DFT results

According to ωB97M-V//r2SCAN+rVV10, the reaction O-H* + Hf(OMe)4 → O-Hf(OMe)3* + MeOH (first ligand exchange) on α-cristobalite SiO2(101) surface with a single-silanol density of 4.9 nm⁻² (slab model with a 1.63 nm² lateral cell) (remark: not checked against measurements) has a reactant adsorption energy (negative if bound) of -1.37 eV, an energy change on going from the separated reactants to the separated products of -1.18 eV, a reaction energy ΔE, separated reactants → adsorbed products (before desorption) of -2.04 eV and an E_des of the gaseous product of 0.87 eV.
According to RPBE//r2SCAN+rVV10, the etch step (*Si)3SiH + I(g) → (*Si)3Si• + HI(g) (I• taking H) on Si(111):H (1 H per top Si) (simulation box with 1.15 nm² in-plane area) (remark: not checked against measurements; without the halogen atom's spin-orbit coupling) has an E_ads of the reactant (negative if bound) of -0.26 eV and a ΣE(isolated products) − ΣE(isolated reactants) of 0.03 eV.
At the RPBE//r2SCAN+rVV10 level, the reaction AsH3(g) → AsH2* + H* (dissociative adsorption) at the two atoms of one dimer (bare Ge and bare Ge) on clean Si(001)-2×1 whose outermost atomic layer is Ge (slab model with a 2.36 nm² lateral cell) (remark: not checked against measurements) shows a reactant adsorption energy (negative if bound) of -0.23 eV and a reaction energy relative to the separated reactants of -1.04 eV.